Computed values

crystal; symmetry; method; onset of direct absorption at 1 per μm [eV]; theoretical onset above band gap [eV]; onset of direct absorption at 10 per μm [eV]; direct absorption at 589 nm [per μm]; efficiency of an ideal solar cell 0.5 μm thick by direct absorption [%]
Tl₂CmP₂S₇; C2/m, monoclinic; r2SCAN+rVV10 shifted to the HSE06 gap; 3.48; 0.44; 3.92; 0.00; 1.9